First-principles data

Within optB88-vdW//rev-vdW-DF2, the reaction H2O2* → OOH* + H* on Rh(111) precovered with 3.0 CH2CHCH2 per nm² (1.01 nm² cell) (remark: the same calculation in rev-vdW-DF2 missed its lab check on clean surfaces' barriers; a reactant or product has no intact minimum; the clean surface's value is doubtful) is found to have an energy of the transition state less that on the clean surface, both relative to the gas of 0.04 eV. Within RPBE//rev-vdW-DF2, adsorbed N2H4 → adsorbed NH2NH + adsorbed H on Ru(0001) bearing 1.9 adsorbed chd per nm² (1.59 nm² cell, chd: 1,3-cyclohexadiene) (remark: the clean surface's cell may differ in width) is found to have an energy of the transition state less that on the clean surface, both relative to the gas of 0.45 eV. Within RPBE//rev-vdW-DF2, the reaction N2O* → NO* + N* on Mo(110) precovered with 1.7 C6H6 per nm² (1.75 nm² cell) (remark: the barrier may be too high, as the path starts above the reactants' lowest state; the layer rearranges into a higher form than its reference, and a lower one may exist; a lower path, on which other bonds change too, may exist; the clean surface's cell may differ in width; the clean surface's value is doubtful) is found to have an energy of the transition state less that on the clean surface, both relative to the gas of 0.26 eV. HCOOH* → HCO* + OH* on iridium(111) with a preadsorbed acac layer of 3.1 acac per nm² (1.61 nm² cell, acac: acetylacetonate) was studied in optB88-vdW//rev-vdW-DF2 (remark: the same calculation in rev-vdW-DF2 missed its lab check on clean surfaces' barriers; the layer has a lower arrangement that the search missed; counts from the reactant's rearranged layer; the top may be too high, as its layer is in a higher form than the reactant's; the search may have missed a lower arrangement of the layer; it binds differently on the clean surface; the clean surface's cell may differ in width), where its energy of the transition state less that on the clean surface, both relative to the gas equals 0.61 eV.